Within r2SCAN, Li2Ti3S6 (C2/m) is found to have a magnetic moment of 0.00 μB per atom.